{"compound": "Ti₂TaMoCo₈", "space_group": "Pmm2", "system": "magnesium dopant on a titanium site (Mg_Ti) (next to 12 Co, 2 Ta and 2 Ti), 1-in-4 replacement", "method": "SevenNet-l3i5 (machine-learned potential)", "ΔE_sub [eV]": 1.3}
{"compound": "Ba5Al5Sn", "space_group": "P-6m2", "system": "Ga substituting for Al (4-fold site), 1 in 20", "method": "HSE06", "ΔE_sub [eV]": -0.2}
{"compound": "Hf₄Zr₂CN₅", "space_group": "C2/m", "system": "oxygen dopant on a nitrogen site (O_N) (site 2 of 3), 1-in-15 replacement", "method": "PBEsol", "ΔE_sub [eV]": -1.3}
{"compound": "ordered Rb₀.₅K₀.₅SrI₃", "space_group": "R3", "system": "tellurium dopant on an iodine site (Te_I) (site 1 of 2), 1-in-18 replacement", "method": "HSE06", "ΔE_sub [eV]": 2.3}
{"compound": "YRe₄Si₂", "space_group": "P4₂/mnm", "system": "gallium dopant on a silicon site (Ga_Si), 1-in-8 replacement", "method": "BEEF-vdW", "remark": "doubtful: it includes the strain energy of another functional's geometry", "ΔE_sub [eV]": 1.2}
{"compound": "ordered RhGa₀.₂₅Al₀.₇₅", "space_group": "P4/mmm", "system": "gold dopant on a rhodium site (Au_Rh), 1-in-16 replacement", "method": "r2SCAN", "ΔE_sub [eV]": 2.4}
{"compound": "Ru₂RhAl₃", "space_group": "P4/mmm", "system": "gold dopant on a rhodium site (Au_Rh), 1-in-4 replacement", "method": "WC", "remark": "doubtful: it includes the strain energy of another functional's geometry", "ΔE_sub [eV]": 1.0}
{"compound": "lead diselenide", "space_group": "Pa3̄", "system": "chlorine dopant on a selenium site (Cl_Se), 1-in-16 replacement", "method": "r2SCAN", "ΔE_sub [eV]": -1.0}